freestanding (0001)-oriented film of wurtzite AlN (P63mc, 7 cation layers thick), zero adsorbate coverage by r²SCAN+rVV10 (remark: not checked against measurements; it may have no barrier to the lower form; only metastable) → film-center polar displacement along the bulk polar direction divided by the bulk polar displacement 86 %, abs. IP polar displacement, cations vs. anions, film center 0.000 angstrom, mid-film polar displacement δ$_z$ (cations relative to anions, z toward the positive face) 0.508 angstrom
NaPt3O4 (Pm-3n), r2SCAN structure by DFT-PBEsol → ρ₀λ product (constant mean free path approximation) 21.8 ×10⁻¹⁶ Ω m²
clean monoclinic HfO$_2$(001), ordered monolayer of the phosphonic acid C11H25O4P (R-PO(OH)2 → RPO3H* + H*, R = 11-hydroxyundecyl, H* on a surface anion), molecular coverage 3.79 nm⁻², 1 per periodic cell by optB88-vdW on rev-vdW-DF2 geometries (remark: not checked against measurements; includes a rearrangement of the surface) → ΔE$_{rxn}$ per molecule (vs uncoated surface + gas, negative if favourable) -4.89 eV
aqueous-phase Ge–H bond breaking induced by HF$_2$⁻ in the GeH(SiH$_3$)F–H cluster representing SiGe, associative pathway, 3 additional explicit waters, etchant concentration 1 mol/L by DLPNO-CCSD(T)/CBS//B3LYP-D4 plus ωB97M-V/SMD solvation (remark: this method missed its lab check; no saddle was found, so a constrained structure stands in for it) → Gibbs energy of activation Δ‡G for TS1 measured from the isolated reactants (formation of the Ge-F bond, 25 °C) 30.3 kJ/mol